Relaxed structures from a DFT study of Be on Ga's site at the perfect screw dislocation in GaAs (F-43m)

They can include metastable forms and reference structures, such as a clean host or a free molecule. Learned potentials proposed many of the starting structures, and made any amorphous part.

The defect in the dipole's cell (As288BeGa287, charge +1), relaxed in r2SCAN:
576
Lattice="21.2493 -19.6576 2.0034 20.655 19.6576 -2.0062 0 0 16.0337" pbc="T T T"
Ga 30.101 10.234 -0.981
As 27.773 9.462 -0.758
Ga 13.836 6.887 -0.673
As 13.839 9.343 -0.744
As 25.457 6.178 -0.562
Ga 16.152 10.179 -0.596
Ga 23.119 10.262 -0.571
As 16.148 12.636 -0.56
Ga 25.427 13.558 -0.598
As 18.507 6.125 -0.503
Ga 20.816 6.968 -0.487
As 20.806 9.423 -0.531
As 23.111 12.719 -0.51
Ga 18.459 13.477 -0.474
Ga 18.537 3.672 -0.355
As 18.434 15.932 -0.327
Ga 20.736 16.785 -0.299
Ga 16.43 0.381 -0.041
Ga 23.28 0.433 0.002
Ga 40.726 0.405 0.025
As 20.659 19.235 -0.034
As 27.743 -0.321 0.139
Ga 5.789 0.483 0.11
As 25.709 -3.64 0.408
Ga 14.122 -2.954 0.382
As 5.687 2.922 0.384
Ga 35.991 3.62 0.409
Ga 28.019 -2.778 0.494
As 33.663 2.756 0.558
Ga 8.003 3.694 0.621
As 11.853 -3.883 0.691
As 8.007 6.161 0.736
Ga 11.809 -6.297 0.768
As 30.392 -6.94 0.852
Ga 31.276 6.937 0.885
As 10.331 9.401 0.988
As 31.283 9.396 0.969
As 9.458 -6.97 1.113
Ga 10.327 6.937 1.067
Ga 32.696 -6.134 1.198
As 28.939 6.19 1.198
Ga 12.66 10.175 1.209
As 32.666 -3.631 1.291
As 12.726 2.783 1.333
Ga 28.819 3.751 1.269
Ga 26.608 10.281 1.285
As 15.015 6.091 1.376
Ga 24.293 7 1.447
As 17.32 9.38 1.425
As 24.291 9.455 1.418
As 26.613 12.741 1.358
Ga 14.974 13.453 1.427
Ga 7.04 -2.768 1.524
Ga 15.029 3.632 1.523
As 21.984 6.158 1.524
Ga 17.328 6.923 1.477
Ga 19.632 10.219 1.474
As 19.621 12.674 1.524
Ga 21.931 13.516 1.519
As 4.738 -3.64 1.581
Ga 35.01 -2.918 1.583
As 26.606 2.777 1.573
As 10.713 -0.569 1.661
As 19.708 2.851 1.683
Ga 22.009 3.702 1.665
As 21.897 15.968 1.676
As 34.843 -0.47 1.908
Ga 12.947 0.368 1.92
Be 26.624 0.522 1.913
As 17.506 -0.452 2.028
As 24.539 -0.326 2
Ga 2.283 0.44 2
Ga 19.8 0.403 1.976
Ga 37.194 0.38 2.006
As 6.958 -0.333 2.093
As 20.006 -16.803 2.286
Ga 22.312 -15.95 2.303
As 22.22 -3.668 2.296
Ga 17.57 -2.903 2.277
Ga 24.512 -2.767 2.332
As 22.283 -13.496 2.441
As 19.93 -6.976 2.443
As 15.269 -3.753 2.404
As 37.161 2.82 2.372
Ga 4.534 3.731 2.405
Ga 17.63 -12.735 2.483
Ga 24.595 -12.66 2.518
As 17.621 -10.278 2.537
As 24.59 -10.201 2.55
Ga 19.937 -9.434 2.49
Ga 15.277 -6.206 2.536
Ga 22.241 -6.124 2.45
As 15.308 -13.577 2.575
As 26.903 -6.903 2.617
As 29.233 -3.621 2.65
Ga 10.611 -2.915 2.611
Ga 12.959 -9.482 2.75
Ga 26.903 -9.361 2.686
As 9.175 3.012 2.723
Ga 32.501 3.626 2.714
As 12.965 -7.033 2.768
Ga 29.231 -6.102 2.804
As 32.468 6.089 2.816
Ga 30.106 10.242 3.026
Ga 9.076 0.606 3.068
As 11.52 6.107 3.139
As 33.911 -7.025 3.193
Ga 8.286 -6.101 3.182
As 30.128 2.986 3.194
Ga 11.523 3.639 3.232
Ga 27.769 6.993 3.247
Ga 13.838 6.916 3.336
As 13.827 9.38 3.264
As 27.781 9.45 3.253
As 8.313 -3.631 3.358
Ga 31.52 -2.944 3.383
As 25.461 6.172 3.438
Ga 16.147 10.19 3.41
Ga 23.115 10.255 3.437
As 16.139 12.649 3.443
Ga 25.422 13.549 3.402
Ga 25.477 3.715 3.539
As 18.499 6.114 3.504
Ga 20.809 6.959 3.518
As 20.802 9.415 3.476
As 23.108 12.71 3.496
Ga 18.452 13.485 3.533
As 36.209 -3.746 3.563
Ga 3.543 -2.833 3.644
As 16.216 2.81 3.587
Ga 38.516 -2.902 3.692
As 23.174 2.886 3.688
Ga 18.526 3.658 3.65
As 18.422 15.942 3.68
Ga 20.726 16.793 3.712
As 27.672 -0.371 3.882
As 38.445 -0.449 3.94
Ga 23.273 0.432 3.923
Ga 29.771 0.722 3.854
As 3.386 -0.394 3.986
As 20.984 -0.419 3.993
Ga 16.268 0.371 3.971
Ga 40.744 0.406 3.994
As 20.636 19.242 3.985
As 13.939 -0.483 4.071
Ga 5.654 0.439 4.072
Ga 33.887 0.406 4.076
As 23.479 -16.77 4.283
Ga 18.826 -15.994 4.318
As 18.739 -3.724 4.295
Ga 21.038 -2.867 4.264
Ga 18.761 -6.177 4.44
As 25.675 -3.641 4.405
Ga 14.077 -2.927 4.388
As 5.709 2.907 4.393
Ga 35.996 3.646 4.443
As 18.798 -13.539 4.466
As 25.759 -13.473 4.528
Ga 21.113 -12.694 4.453
As 21.102 -10.238 4.497
Ga 23.416 -9.398 4.537
As 16.451 -7.022 4.525
As 23.405 -6.941 4.481
Ga 27.974 -2.786 4.514
As 31.677 -0.599 4.496
Ga 14.143 -12.766 4.628
Ga 16.454 -9.475 4.558
Ga 25.716 -6.099 4.576
As 33.682 2.806 4.636
Ga 28.073 -12.657 4.702
As 14.14 -10.315 4.702
As 28.072 -10.203 4.711
As 11.743 -3.665 4.676
Ga 7.997 3.831 4.681
Ga 11.756 -6.149 4.767
As 7.985 6.253 4.76
Ga 30.398 -9.431 4.943
As 30.406 -6.973 4.865
Ga 31.282 6.934 4.892
As 10.335 9.409 5
As 31.284 9.394 4.972
As 9.448 -6.953 5.128
Ga 10.331 6.95 5.074
Ga 32.758 -6.308 5.198
As 28.956 6.164 5.217
As 32.802 -3.885 5.288
Ga 28.912 3.711 5.348
Ga 12.663 10.175 5.252
Ga 26.598 10.282 5.283
As 12.719 2.734 5.371
As 15.009 6.073 5.379
Ga 24.29 6.988 5.449
As 17.318 9.377 5.428
As 24.287 9.445 5.422
As 26.597 12.735 5.365
Ga 14.98 13.442 5.45
Ga 7.059 -2.811 5.497
Ga 15.026 3.608 5.538
As 21.98 6.156 5.531
Ga 17.323 6.917 5.483
Ga 19.631 10.218 5.479
As 19.624 12.677 5.526
Ga 21.936 13.521 5.523
As 4.743 -3.655 5.58
Ga 35.075 -2.952 5.59
As 26.609 2.911 5.588
Ga 9.041 0.553 5.674
As 19.706 2.852 5.688
Ga 22.005 3.703 5.668
As 21.907 15.977 5.677
As 35.138 -0.499 5.931
Ga 19.795 0.403 5.943
Ga 26.64 0.471 5.929
As 17.509 -0.459 5.972
As 6.831 -0.39 6.023
As 24.368 -0.392 6.014
Ga 2.278 0.441 6.043
Ga 37.385 0.385 6.012
Ga 12.853 0.328 6.134
As 20.004 -16.805 6.287
Ga 22.309 -15.957 6.305
As 22.196 -3.685 6.312
Ga 17.562 -2.907 6.27
As 22.284 -13.503 6.447
As 15.262 -3.76 6.383
Ga 24.496 -2.832 6.357
As 37.197 2.817 6.377
Ga 4.531 3.729 6.386
Ga 17.632 -12.727 6.496
Ga 24.596 -12.663 6.526
Ga 19.934 -9.435 6.502
As 19.922 -6.981 6.457
Ga 15.275 -6.213 6.53
Ga 22.232 -6.139 6.463
As 15.315 -13.56 6.601
As 17.62 -10.274 6.551
As 24.584 -10.209 6.556
As 26.892 -6.933 6.617
As 29.218 -3.668 6.625
Ga 12.957 -9.483 6.723
Ga 26.902 -9.391 6.687
As 12.957 -7.029 6.714
As 9.169 2.867 6.655
Ga 29.211 -6.13 6.797
Ga 10.609 -3.016 6.823
Ga 32.424 3.651 6.774
As 32.458 6.11 6.839
As 31.68 -0.646 7.027
Ga 30.102 10.234 7.032
As 10.698 -0.591 7.083
As 11.505 6.099 7.143
Ga 8.265 -6.11 7.2
Ga 31.561 -3.076 7.2
Ga 11.479 3.636 7.208
Ga 27.759 7.018 7.239
As 27.772 9.464 7.247
As 33.913 -7.029 7.266
As 30.118 2.852 7.301
Ga 13.837 6.885 7.343
As 13.84 9.34 7.273
As 8.27 -3.653 7.397
As 25.455 6.183 7.45
Ga 16.152 10.176 7.421
Ga 23.118 10.262 7.441
Ga 25.425 13.56 7.413
As 18.506 6.125 7.513
Ga 20.815 6.967 7.527
As 20.804 9.423 7.485
As 16.15 12.633 7.456
As 23.11 12.719 7.504
Ga 18.459 13.476 7.543
As 36.218 -3.76 7.6
Ga 3.557 -2.823 7.644
As 16.239 2.817 7.604
Ga 25.465 3.732 7.605
Ga 38.518 -2.907 7.715
As 23.164 2.889 7.699
Ga 18.536 3.672 7.659
As 18.436 15.931 7.69
Ga 20.738 16.786 7.719
Ga 33.84 0.337 7.875
As 38.461 -0.458 8.006
As 3.483 -0.38 7.999
As 20.916 -0.42 8.009
As 27.766 -0.395 7.99
Ga 16.435 0.381 7.973
Ga 23.201 0.442 7.974
Ga 40.742 0.406 8.033
As 20.66 19.235 7.984
As 14.192 -0.504 8.057
Ga 5.788 0.483 8.126
As 23.473 -16.766 8.294
Ga 18.843 -15.983 8.329
As 18.717 -3.72 8.303
Ga 21.017 -2.868 8.276
Ga 29.972 0.55 8.33
Ga 18.748 -6.174 8.449
As 25.687 -3.662 8.419
Ga 14.123 -2.954 8.398
As 5.686 2.922 8.4
Ga 35.986 3.62 8.434
As 18.808 -13.533 8.473
As 25.762 -13.473 8.539
Ga 21.119 -12.693 8.46
As 21.105 -10.24 8.504
Ga 23.418 -9.402 8.546
As 16.437 -7.013 8.536
As 23.405 -6.948 8.49
Ga 27.995 -2.817 8.512
Ga 14.131 -12.741 8.644
Ga 16.445 -9.468 8.569
Ga 25.718 -6.116 8.582
As 33.675 2.742 8.602
Ga 8.003 3.693 8.638
Ga 28.069 -12.636 8.746
As 14.122 -10.281 8.713
As 28.072 -10.186 8.737
As 11.853 -3.882 8.707
Ga 11.81 -6.297 8.783
As 8.006 6.159 8.754
As 30.4 -6.956 8.869
Ga 31.28 6.966 8.905
Ga 30.405 -9.422 8.956
As 10.331 9.397 9.009
As 31.288 9.42 8.987
As 9.458 -6.97 9.127
Ga 10.326 6.935 9.085
Ga 32.716 -6.184 9.224
As 28.937 6.252 9.213
Ga 12.664 10.16 9.234
As 32.717 -3.705 9.319
Ga 28.937 3.829 9.28
Ga 26.606 10.29 9.291
As 12.726 2.784 9.351
As 15.015 6.091 9.394
As 17.32 9.38 9.443
As 24.29 9.459 9.431
As 26.612 12.748 9.369
Ga 14.979 13.442 9.449
Ga 7.039 -2.767 9.539
Ga 15.03 3.632 9.541
As 21.982 6.16 9.541
Ga 17.329 6.922 9.494
Ga 24.29 7.005 9.461
Ga 19.633 10.218 9.491
As 19.621 12.674 9.542
Ga 21.931 13.515 9.535
As 4.736 -3.638 9.595
Ga 35.043 -2.938 9.599
As 26.654 2.91 9.596
As 10.715 -0.568 9.676
As 19.705 2.853 9.703
Ga 22.003 3.705 9.686
As 21.895 15.968 9.695
As 34.935 -0.488 9.91
Ga 12.951 0.368 9.937
Ga 26.607 0.447 9.949
As 24.342 -0.394 10.021
Ga 2.284 0.44 10.018
Ga 19.79 0.407 10.005
Ga 37.251 0.38 10.013
As 17.501 -0.451 10.05
As 6.957 -0.333 10.11
As 20.012 -16.803 10.299
Ga 22.315 -15.949 10.319
As 22.191 -3.69 10.313
Ga 17.57 -2.902 10.297
As 15.269 -3.749 10.421
Ga 24.489 -2.835 10.356
As 37.18 2.82 10.384
Ga 4.535 3.731 10.422
As 22.284 -13.496 10.458
Ga 17.629 -12.737 10.501
Ga 24.596 -12.661 10.534
Ga 19.933 -9.44 10.507
As 19.919 -6.985 10.46
Ga 22.229 -6.142 10.467
As 15.311 -13.577 10.596
As 17.618 -10.28 10.554
As 24.59 -10.203 10.566
As 26.905 -6.908 10.631
Ga 15.279 -6.202 10.554
As 29.258 -3.631 10.643
Ga 10.612 -2.913 10.626
Ga 26.903 -9.365 10.702
As 9.174 3.012 10.74
Ga 32.475 3.658 10.727
Ga 12.965 -9.471 10.767
As 12.968 -7.023 10.785
Ga 29.232 -6.105 10.812
As 32.478 6.117 10.832
Ga 30.017 0.619 10.915
Ga 30.107 10.259 11.042
Ga 9.076 0.606 11.084
As 33.92 -7.047 11.225
Ga 8.286 -6.097 11.196
As 30.128 3.026 11.236
As 11.52 6.107 11.158
Ga 11.523 3.638 11.251
Ga 27.759 7.041 11.255
As 13.829 9.376 11.291
As 27.775 9.486 11.267
As 8.314 -3.628 11.373
Ga 31.566 -2.956 11.355
Ga 13.839 6.914 11.358
Ga 16.148 10.188 11.431
Ga 25.424 13.548 11.419
As 18.5 6.115 11.523
As 25.458 6.196 11.458
Ga 20.81 6.96 11.538
As 20.803 9.415 11.494
Ga 23.116 10.255 11.455
As 16.14 12.646 11.468
As 23.109 12.71 11.513
As 36.221 -3.758 11.589
As 16.217 2.811 11.607
Ga 25.471 3.742 11.578
Ga 18.452 13.484 11.554
Ga 38.522 -2.906 11.713
Ga 3.542 -2.834 11.662
As 23.176 2.893 11.709
Ga 18.526 3.659 11.672
As 18.42 15.941 11.706
Ga 20.724 16.792 11.734
As 27.923 -0.318 11.948
As 38.458 -0.453 11.966
As 3.384 -0.395 12.006
As 20.968 -0.419 12.031
Ga 16.269 0.373 11.995
Ga 23.245 0.447 12.006
Ga 33.951 0.379 12.034
Ga 40.752 0.406 12.018
As 20.633 19.241 12.012
As 13.94 -0.481 12.091
Ga 5.653 0.439 12.09
As 31.724 -0.584 12.211
As 23.481 -16.769 12.3
Ga 18.837 -15.99 12.334
As 18.739 -3.722 12.316
Ga 21.039 -2.868 12.292
As 25.689 -3.636 12.419
Ga 14.08 -2.924 12.407
As 5.708 2.907 12.411
Ga 36.01 3.649 12.449
As 18.804 -13.536 12.483
As 25.76 -13.473 12.546
Ga 21.117 -12.692 12.471
As 21.105 -10.236 12.514
As 16.454 -7.016 12.543
As 23.408 -6.938 12.497
Ga 18.763 -6.175 12.459
Ga 27.986 -2.763 12.476
Ga 14.15 -12.75 12.644
Ga 16.459 -9.468 12.576
Ga 23.419 -9.396 12.554
Ga 25.722 -6.097 12.588
As 33.704 2.792 12.605
Ga 28.073 -12.656 12.719
As 14.146 -10.302 12.72
As 28.072 -10.203 12.728
As 11.745 -3.659 12.694
Ga 7.997 3.832 12.699
Ga 11.759 -6.142 12.785
As 7.985 6.254 12.777
As 30.401 -6.967 12.881
Ga 31.284 6.962 12.895
Ga 30.396 -9.426 12.96
As 10.333 9.414 13.017
As 31.288 9.416 12.988
As 9.449 -6.939 13.145
Ga 10.331 6.953 13.091
Ga 32.755 -6.311 13.218
As 28.947 6.232 13.219
As 32.796 -3.891 13.294
Ga 28.901 3.799 13.264
Ga 12.659 10.182 13.274
Ga 26.598 10.286 13.309
As 12.719 2.734 13.389
As 15.01 6.073 13.399
As 17.319 9.377 13.447
As 24.287 9.449 13.444
As 26.598 12.738 13.387
Ga 7.059 -2.811 13.514
Ga 17.324 6.917 13.503
Ga 24.29 6.993 13.475
Ga 19.633 10.218 13.498
As 19.626 12.676 13.545
Ga 14.974 13.447 13.471
Ga 21.938 13.52 13.541
As 4.745 -3.657 13.597
Ga 35.067 -2.965 13.606
As 26.63 2.941 13.605
Ga 15.026 3.608 13.558
As 21.981 6.158 13.551
Ga 9.04 0.554 13.69
As 19.708 2.852 13.709
Ga 22.008 3.704 13.695
As 21.909 15.976 13.695
As 35.134 -0.507 13.943
Ga 26.731 0.5 13.937
As 17.512 -0.456 13.999
As 6.831 -0.391 14.04
As 24.441 -0.374 14.036
Ga 19.799 0.405 13.987
Ga 37.383 0.381 14.036
Ga 2.276 0.44 14.065
Ga 12.851 0.328 14.153
As 20.009 -16.805 14.305
Ga 22.313 -15.956 14.323
As 22.216 -3.673 14.332
Ga 17.565 -2.903 14.293
As 15.265 -3.756 14.402
Ga 24.522 -2.82 14.376
As 37.2 2.817 14.389
Ga 4.531 3.73 14.405
As 22.286 -13.501 14.465
Ga 17.638 -12.723 14.511
Ga 24.598 -12.661 14.544
Ga 19.94 -9.429 14.519
As 19.93 -6.974 14.474
Ga 15.279 -6.208 14.548
Ga 22.242 -6.129 14.48
As 15.322 -13.556 14.613
As 17.626 -10.269 14.568
As 24.586 -10.206 14.574
As 26.891 -6.928 14.633
As 29.193 -3.652 14.621
Ga 12.963 -9.471 14.739
Ga 26.903 -9.388 14.704
As 12.961 -7.02 14.731
As 31.673 -0.609 14.742
As 9.169 2.867 14.672
Ga 32.49 3.666 14.71
Ga 29.205 -6.117 14.812
Ga 10.609 -3.015 14.841
As 32.462 6.12 14.837
As 10.696 -0.59 15.102
Ga 8.265 -6.107 15.22
Ga 31.52 -3.037 15.159
As 30.112 3.022 15.238
Ga 11.478 3.638 15.225
As 11.505 6.101 15.159
As 33.905 -7.018 15.291
Ga 27.758 7.017 15.268
As 8.27 -3.651 15.416
Ga 29.748 0.669 15.4
As 36.202 -3.754 15.627
As 16.24 2.816 15.621
Ga 25.473 3.725 15.639
Ga 38.505 -2.906 15.737
Ga 3.559 -2.825 15.663
As 23.173 2.882 15.714
Ga 33.805 0.365 15.853
As 38.438 -0.458 16.041
As 3.485 -0.382 16.018
As 20.968 -0.41 16.03
As 14.189 -0.504 16.076
As 23.473 -16.767 16.313
Ga 18.846 -15.982 16.345
As 18.73 -3.714 16.32
Ga 21.032 -2.857 16.298
As 18.811 -13.531 16.49
Ga 21.122 -12.689 16.477
As 21.11 -10.234 16.522
As 23.415 -6.937 16.508
Ga 18.755 -6.168 16.467
As 25.763 -13.471 16.557
Ga 16.45 -9.464 16.585
Ga 23.422 -9.394 16.564
As 16.442 -7.009 16.553
Ga 25.728 -6.097 16.599
Ga 14.138 -12.734 16.653
As 14.125 -10.276 16.727
Ga 28.07 -12.632 16.763
As 28.072 -10.181 16.754
Ga 30.404 -9.411 16.972
